DFT results

Calculations on P on Si sites at the (211) twin boundary in C11b MoSi₂ (replacing silicon 2.0 Å from the grain-boundary plane, one solute atom for every 0.85 nm²) with DFT-r2SCAN (remark: not checked against measurements) yield a segregation energy from substitutional solution in the MoSi₂ bulk (negative when the solute is bound) of -0.02 eV.
With RPBE-D3//r²SCAN+rVV10, we obtain for SiF2 adsorbed on α-cristobalite SiO2(101) with 4.9 single silanols per nm² (coverage 0.61 per nm², reacted: SiOHF2 (with OH from the surface, on Si)) (remark: the same calculation in r2SCAN+rVV10 missed its lab check; other products may be lower) a reaction energy for chemisorption from the gas, with reaction at the surface (negative = exothermic) of -1.46 eV.
With HSE06 on r²SCAN geometries, we obtain for an O atom (bonded to 1 In, 1 Ga and 1 Zn; 3.12 Å from the defect) at an O vacancy holding one H (charge +1; as H on metal; the missing O was bonded to 2 In and 2 Zn; nearest metals Zn at 1.8 Å, Zn at 2.0 Å, In at 2.3 Å, In at 2.6 Å and Ga at 3.4 Å) in amorphous mixed oxide of indium, gallium and zinc in the atomic proportions 2:1:1 (remark: such values missed their lab check; a learned potential made the glass) a ¹⁷O QCC (C_Q) of 3.66 MHz.
With r²SCAN+rVV10, we obtain for the reaction [C4H9O3P]H* + HfCl4 → [C4H9O3P]HfCl3* + HCl at a full inhibitor layer of butylphosphonic acid (bound by BuPO3H2 + H* → PC4H10O3* + H2; 5.1 per nm²) on 2×1-reconstructed Si(100) with both atoms of each dimer terminated by one H apiece (slab cell with a surface area of 1.18 nm²) (remark: not checked against measurements; a chelated product may be lower) an overall reaction energy, separated reactants to separated products of 2.04 eV.
With B3LYP-D4/C-PCM with 12 explicit outer waters, we obtain for [CaCl(H₂O)₆]⁺ dissolved in water (pent. bipyramidal, mult. = 1) a mean length of the Ca–Cl bonds of 2.767 Å, an average calcium–water bond length of 2.473 Å, a H-bond count with outer waters (solute as donor) of 11 and a number of solute–outer water hydrogen bonds with the solute as acceptor of 7.
With DFT-r2SCAN, we obtain for an O atom (bonded to 2 Ga and 1 Zn; 3.27 Å from the defect) at an O vacancy (charge +2; the missing O was bonded to 1 In and 2 Ga; nearest metals In at 2.1 Å, Ga at 2.6 Å, Ga at 2.6 Å, In at 3.3 Å and Zn at 3.4 Å) in low-density amorphous InGaZnO₄ (5.53 g/cm³) (remark: such values missed their lab check; a learned potential made the glass) a ¹⁷O QCC (C_Q) of 6.06 MHz and an asymmetry parameter of the nuclear quadrupole interaction of 0.14.
With PBE0-D3(BJ), we obtain for the gas-phase reaction SiF4(NH2Me) → SiF4 + MeNH2 a Si-N bond length to the leaving ligand in the reactant of 2.049 Å, a total Wiberg-Mayer bond index to the leaving ligand of 0.39, a k_rel (relaxed force constant) of the bond undergoing dissociation of 80 N/m, a net charge on the dissociating ligand in the undissociated reactant from Bader analysis of 0.09 e and a vertical bond dissociation energy, electronic energy only of 161 kJ mol⁻¹.
With DFT-HSE06, we obtain for the (v_As–v_Al) defect complex in zinc-blende aluminium arsenide (lowest-energy configuration for each charge state) (remark: not checked against measurements) a V_rel (q = +1, E_F = VBM) of 3.2 Å³, a relaxation volume of the defect with charge +1, electron chemical potential at the CBM of -0.2 Å³, a biaxial strain coefficient of the defect formation energy ((001) plane, tensile positive), lowest value over all orientations, charge state +1, Fermi energy at the valence-band edge of -49 meV/%, a largest (most positive) strain derivative of the formation energy among defect orientations, (001) biaxial tension, charge state +1, Fermi level at the valence band maximum of 1 meV/%, a dE_f/dε for uniaxial stress ∥ [110] (ε > 0 in tension, q = +1, E_F = E_VBM, min. over orientations) of -46 meV/% and a max ∂E_form/∂ε for [110] uniaxial stress, tension positive, maximum taken over orientations, charge state q = +1, ε_F = VBM of 7 meV/%.
Calculations on the aqueous oxidation of the Si-Si bond of Si(OSiH3)(SiH3)(OH)-SiH3 (a cluster model of silicon with oxygen) by HO2⁻ (3 additional explicit water molecules, 1 M etchant, stepwise oxidation) with ωB97M-V/C-PCM//B3LYP-D4 (remark: this method missed its lab check) yield a ΔG‡(25 °C, largest rise from reactants or any earlier minimum) of 28.3 kJ mol⁻¹ and a log10(k_Eyring/s⁻¹) per bond at 25 °C with 1 mol/L etchant of 7.8.
Calculations on the gas-phase reaction Hf(MeCp)2(CH3)2 + cyclo[OSiH2OSiH2] → Hf(OSiH2OSiH2CH3)(MeCp)2(CH3) (second reactant: a molecular model of a siloxane ring of two Si; surface modeled: silica) with transition-state theory with Eckart tunneling on PW6B95-D3(BJ)//ωB97X-D3(BJ) (remark: not checked against measurements; overstated, as the saddle lies below the reactants) yield a log10 rate constant (cm3 molecule-1 s-1, 100 °C, high-P limit) of -15.5, a log10 rate constant (cm3 molecule-1 s-1, 200 °C, high-P limit) of -15.7, a log10 rate constant (cm3 molecule-1 s-1, 300 °C, high-P limit) of -15.8 and a log10 rate constant (cm3 molecule-1 s-1, 400 °C, high-P limit) of -15.9.
With r²SCAN+rVV10//rev-vdW-DF2, we obtain for CH2CHCHCH adsorbed on Al-terminated θ-CuAl2(001) (remark: the same calculation in rev-vdW-DF2 missed its lab check) a formation energy referenced to gas-phase CH₄ and H₂ of 3.99 eV.
Calculations on interstitial F next to interstitial H in monoclinic ZrO2 (P21/c) (charge +1, spin 1/2, about C1 symmetry, nucleus: Zr with 7 O at 2.06 to 2.27 Å, 3.06 Å from the atom with the most spin) with PBEsol on HSE06 geometries (remark: the isotropic part lacks core polarization) yield a ⁹¹Zr dipolar hyperfine term T (A∥ = a_iso + 2T) of -0.20 MHz.